Formula & Space group & Functional & Result \\
\hline
K2NaAcBr6 & #14 & r2SCAN+rVV10 & mean atoms-in-molecules (AIM) basin volume for K 22.4 Å³; mean atoms-in-molecules (AIM) basin volume for Na 9.6 Å³; mean atoms-in-molecules (AIM) basin volume for Ac 25.2 Å³; mean atoms-in-molecules (AIM) basin volume for Br 44.4 Å³ \\
SrZr(AsO4)2 & #164 & r2SCAN & mean atoms-in-molecules (AIM) basin volume for Sr 17.8 Å³; mean atoms-in-molecules (AIM) basin volume for Zr 10.1 Å³; mean atoms-in-molecules (AIM) basin volume for As 7.5 Å³; mean atoms-in-molecules (AIM) basin volume for O 16.9 Å³ \\